We ran ωB97M-V//r2SCAN+rVV10 on the reaction O-Cu(acac)* + H2 → O-CuH* + Hacac (co-reactant's ligand exchange; following O-H* + Cu(acac)2 → O-Cu(acac)* + Hacac; the grafted Cu is bonded to one O of the surface) on OH-terminated α-cristobalite SiO2(101), 4.9 single SiOH/nm² (1.63 nm² slab cell) (remark: r2SCAN+rVV10 missed its lab check on barriers) and found that its ΔE‡ (from the adsorbed state) is 1.32 eV, its relative energy of the transition state (zero = separated reactants) is 1.22 eV, its energy barrier of the reverse surface reaction, from adsorbed products is 0.81 eV and its energetic span δE, max(Ej − Ei) with state j after state i, desorption included is 1.63 eV.

We ran HSE06 on W_{i} in baddeleyite-type hafnium oxide (lowest formation energy configuration for each q) (remark: the spin is unsure; not checked against measurements) and found that its Ω_rel at q = 0 is 12.0 Å3, its dE_f/dε for biaxial strain in the (001) plane, tension positive, q = 0 is -235 meV/% and its strain derivative of the defect formation energy under uniaxial tension along [100], charge state 0 is -113 meV/%.

We ran PBEsol on HSE06 geometries on the (C_{B} + Va_{N}) complex in cubic boron nitride (space group F-43m) (charge +1, spin 1/2, about C3v symmetry, nucleus: B with 4 N at 1.55 to 1.58 Å, 2.46 Å from the atom with the most spin, mean of 3 alike) and found that its isotropic hyperfine parameter a for ¹¹B is 16.8 MHz, its ¹¹B anisotropic hyperfine constant b (A∥ = a + 2b) is 2.33 MHz, its ¹¹B nuclear quadrupole coupling eQV_zz/h is 0.40 MHz and its ∫(ρ↑ − ρ↓) dV over the atom's Voronoi cell is 0.020 electrons.

We ran RPBE on rescaled r2SCAN geometries on F bound to a monovacancy in cubic gold (space group Fm-3m) (F in 12-fold Au coordination) (remark: not checked against measurements; it has a very soft mode at the vacancy, so its vibrations are rough) and found that its trapping energy of interstitial fluorine at the vacancy (positive if trapping is favourable, including r2SCAN zero-point energy) is 1.22 eV.

When CH3O(a) → CH3(a) + O(a) on HfN(100)-Hf/N is calculated with rev-vdW-DF2 (remark: not checked against measurements), the reaction energy with each species adsorbed separately is -0.44 eV.

We ran LDA on r2SCAN+rVV10 geometries on an isolated slab of 6 cation layers cleaved from bulk Fm-3m fluorite CeO2 parallel to (111) (1×2 lateral cell (102 Å²), no adsorbates, 1 substitutional Zr at Ce sites, dopants in the subsurface cation layer) (remark: not checked against measurements) and found that its solution energy (taking up monoclinic ZrO2 and giving off fluorite CeO2) is 0.596 eV per Zr and its doping-induced shift of the dopant-side vacuum level relative to the far-side vacuum level is 0.00 eV.

We ran HSE06 on r2SCAN geometries on P-core undissociated 60° dislocation with Mn on the In site, in cubic indium phosphide (space group F-43m) (Burgers vector 1/2⟨110⟩, line along ⟨110⟩, glide plane (111), core structure: glide set, with a 5/7 ring and a single period, one defect per 16.7 Å of line) (remark: the same calculation in r2SCAN missed its lab check in Si; the core shifts or is rebuilt, so it depends on the defects' spacing; includes the potential of a charged line, which depends on the cell) and found that its binding energy to the dislocation, positive if they attract, Fermi level 63% of the way up the gap, charge +2 at the core and -1 in the bulk is 0.28 eV and its defect–dislocation binding energy for q = -1, positive for attraction is 0.13 eV.

When Ca_{Zr} in monoclinic zirconia (space group P21/c) (charge -1, spin 1/2, about C1 symmetry, nucleus: Zr with 7 O at 2.03 to 2.31 Å, 4.55 Å from the atom with the most spin) is calculated with PBEsol on HSE06 geometries (remark: this charge is never the stable one; the isotropic part lacks core polarization), the axial hyperfine parameter b of ⁹¹Zr (defined by A∥ = a + 2b) is -0.44 MHz.

We ran RPBE//r2SCAN+rVV10 on the reaction CH3(g) + H* → CH4(g) (abstraction by a radical) at a surface N adatom on H-terminated InN(0001)-(2×2) with N adatoms (1.30 nm² slab cell) (remark: r2SCAN+rVV10 missed its lab check on barriers; a higher saddle may lie on the way; an electron probably moves on adsorption; the barrier may be largely the molecule's release from another site; the surface has already gained unpaired spins) and found that its ΔE‡ (from the adsorbed state) is 0.78 eV.

When Pt adatom on a freestanding GaS monolayer is calculated with r2SCAN+rVV10 (remark: not checked against measurements), the formation energy for charge state q = 0, with μ_Pt from face-centered cubic Pt is 2.43 eV.

We ran TASK on r2SCAN geometries on C-doped BP (F-43m, 3.12% of B sites substituted, 1.3×10²¹ cm⁻³) (neutral dopants arranged periodically, fixed undoped r2SCAN cell, without spin-orbit interaction) (remark: not checked against measurements) and found that its change in energy on doping of the lowest level arising from the conduction band edge splitting is -0.185 eV, its spectral weight of the lowest level of the split conduction band edge is 75 %, its energy of the second-lowest split conduction-band-edge level in the doped crystal relative to the undoped edge is 0.035 eV and its spectral weight of the second-lowest CBM-derived level is 18 %.

We ran RPBE//rev-vdW-DF2 on CH4 on Si-terminated CoSi2(111) with 5.4 preadsorbed CH3 per nm² (simulation cell of 1.12 nm² in the surface plane) (remark: the same calculation in rev-vdW-DF2 missed its lab check on clean surfaces; the surface itself rearranges) and found that its adsorbate binding energy (negative = attractive) is 0.09 eV and its adsorption energy relative to that on the clean surface (positive = destabilized) is 0.04 eV.

When the reaction Co(iPr-dad)2* → Co(iPr-dad)* + iPr-dad* on Co/Si-terminated CoSi(100) precovered with 15.4 Si per nm² (1.56 nm² cell, iPr-dad: 1,4-diisopropyl-1,4-diazabutadiene) is calculated with r2SCAN+rVV10//rev-vdW-DF2 (remark: the same calculation in rev-vdW-DF2 missed its lab check on clean surfaces' barriers; the surface itself rearranges; the layer rearranges into a higher form than its reference, and a lower one may exist; an adsorbed state may be short-lived; the barrier may be far too high, as the path may not begin at the reactant's lowest pose; the energy of spin polarization is rev-vdW-DF2's; the layer is metastable; only an estimate, as no saddle converged; the slab's lower magnetic state isn't used), the ETS − E(separately adsorbed products) is 3.66 eV.

When a Ga atom (bonded to 4 O; 2.90 Å from the defect) at an O vacancy (charge +2; the missing O was bonded to 4 In; nearest metals In at 2.5 Å, In at 2.6 Å, In at 2.7 Å, In at 2.8 Å and Ga at 2.9 Å) in amorphous indium gallium oxide with an atomic In:Ga ratio of 3:1 is calculated with LAK on r2SCAN geometries (remark: such values missed their lab check; a learned potential made the glass), the ⁷¹Ga quadrupolar coupling constant C_Q is 23.9 MHz.

When a surface Cu atom (bonded to 9 Cu, and to Mo of the adsorbate; 0.2 Å below the adsorbate-free surface's top heavy atom) beside the adsorbed product of the step MoF6 → MoF5* + F* on adsorbate-free Cu (111) facet (surface coverage 1.14 nm⁻²) is calculated with r2SCAN+rVV10 (remark: may be in another magnetic state; the product may have lower forms), the Cu-Cu bond length (min) is 2.38 angstrom, the largest bonded Cu–Cu distance is 2.58 angstrom and the substrate–adsorbate bond distance d(Cu–Mo) is 2.55 angstrom.

We ran PBEsol on r2SCAN geometries on one impact of a neutral 5 eV O atom on rearranged form of bare β-Si3N4(0001) (incident along the normal, aimed at a point 0.1 Å from the highest Si atom, on a line that passes 0.10 Å from Si 0.6 Å below the top and 1.66 Å from N at the top, slab at 0 K) (remark: not checked against measurements; one trajectory, not a mean) and found that its net reaction energy of the O impact, relaxed slab with O and all ejecta at rest, against the untouched slab and free projectile is -4.17 eV.

We ran LAK with a full core hole on r2SCAN geometries on an O atom (neighbours Zn at 2.17 Å (which has 5 O), In at 2.27 Å (5 O), In at 2.28 Å (5 O), In at 2.30 Å (5 O), In at 2.31 Å (6 O); 2.33 Å from the defect) at an O vacancy (charge 0; the missing O was bonded to 3 In; nearest metals In at 1.7 Å, In at 2.3 Å, In at 2.5 Å, In at 3.0 Å and In at 3.2 Å) in amorphous indium zinc oxide with an atomic In:Zn ratio of 2:1 (remark: such values missed their lab check; a learned potential made the glass; the structure isn't a minimum in HSE06) and found that its O K-edge XAS onset shift vs. the same atom in the defect-free structure is -0.23 eV and its O K-edge absorption centroid shift relative to the same atom without the defect is -0.09 eV.

When substitutional magnesium on an palladium site in a-Pd80Si20 (unweighted average over sites) is calculated with PBEsol on r2SCAN geometries (remark: not checked against measurements; a learned potential made the glass), the site-substitution energy against elemental bulk Mg and Pd is -0.75 eV.

When an oxygen vacancy near the a-Al2O3/β-Ga2O3(-201) interface (0.7 Å into the a-Al2O3 from interface 2) is calculated with r2SCAN (remark: one site in one model; shallow levels aren't counted; a lower structure may be missing), the stable defect charge with Fermi energy at the valence band top of β-Ga2O3 is 2 e and the most stable charge state q with Fermi level at the conduction-band minimum of β-Ga2O3 is 0.00 e.

We ran HISS on a Ga vacancy with added 3 H near the interface of Si3N4 on the polar faces of Al0.25Ga0.75N (3.2 Å into the Al0.25Ga0.75N from interface 1, the metal face, (0001), of Al0.25Ga0.75N against Si3N4) (remark: one site in one model; not checked against measurements) and found that its binding energy of 3 H relative to free atoms (positive = bound), in charge state 0 before and after is 14.21 eV, its Eb(3 H), free-atom reference, positive if bound, EF = E_VBM + Eg/2 of Al0.25Ga0.75N is 13.97 eV and its energy gained on binding 3 isolated hydrogen atoms, Fermi level at the CBM of Al0.25Ga0.75N is 7.77 eV.

We ran HSE06 on r2SCAN geometries on an O atom (bonded to 2 In and 1 Ga; 2.55 Å from the defect) at an O vacancy holding one H (charge -1; as H on metal; the missing O was bonded to 3 In; nearest metals In at 1.7 Å, In at 1.7 Å, In at 2.2 Å, Zn at 3.1 Å and Zn at 3.3 Å) in InGaZnO4 (amorphous, low density, 4.75 g/cm³) (remark: such values missed their lab check; a learned potential made the glass; it may ionize in a larger cell; metals trap two of the electrons, and in HSE06 such forms are almost never as stable as charge +1) and found that its C_Q(¹⁷O) is 4.33 MHz.

We ran transition-state theory on r2SCAN+rVV10 on the reaction As-Se + HF → As-F + H-Se of one molecule with one As-Se bond in amorphous As2Se3 (at one 2.4 Å bond picked as typical, with the attacked As bonded to 3 Se, and the leaving Se to 2 As at an angle of 106° to the bond) (remark: not checked against measurements; a learned potential made the glass; the highest of 2 saddles; a higher saddle may lie on the way; no tunnelling or back reaction) and found that its log10 of the frequency factor in s⁻¹ at 900 °C, zero-point term included is 12.7.

We ran transition-state theory on r2SCAN+rVV10 on an Au adatom on Al(110) (remark: this method missed its lab check on barriers) and found that its hopping rate per path in the second easiest direction at 25 °C is 6.6e-06 s⁻¹, its hopping rate per path in the second easiest direction at 100 °C is 0.023 s⁻¹, its hopping rate per path in the second easiest direction at 250 °C is 240 s⁻¹ and its hopping rate per path in the second easiest direction at 400 °C is 42000 s⁻¹.

When the (Hf_{Al} + Va_{O}) complex in θ-alumina (charge 0, spin 1/2, on the Al site with 6 O at a mean 1.93 Å and the O site with 3 Al at a mean 1.79 Å, about Cs symmetry, nucleus: O with 3 Al at 1.78 to 1.87 Å, 3.95 Å from the atom with the most spin, mean of 2 alike) is calculated with HSE06, the ¹⁷O Fermi contact term is 0.71 MHz, the A_dip(¹⁷O) (A∥ = A_iso + 2A_dip) is -0.98 MHz, the oxygen-17 quadrupole coupling constant (QCC) is 2.85 MHz, the asymmetry parameter η is 0.09, the ∫(ρ↑ − ρ↓) dV over the atom's Voronoi cell is 0.001 electrons and the p-projected spin magnetization within the atom's PAW sphere is 0.001 electrons.